formula, space group, case, theory, remark, formation energy [eV per atom], experimental value
orthorhombic Ni5PdB2, "Immm, #71", -, HSE06 hybrid DFT, -, -0.10, -
monoclinic Ba2Pt2Au2BiAsSn2, "Pm, #6", -, SOGGA11, -, -0.77, -
monoclinic Ca2SrTe3, "C2/m, #12", C2/m atomic arrangement, HSE06 hybrid DFT, -, -1.87, -
rutile-type zirconia, -, -, DFT-LDA, doubtful: it includes the strain energy of another functional's geometry, -3.78, "ZrO2 (baddeleyite, P21/c): formation enthalpy = -258.2 kcal/mol, or -3.732 eV/atom"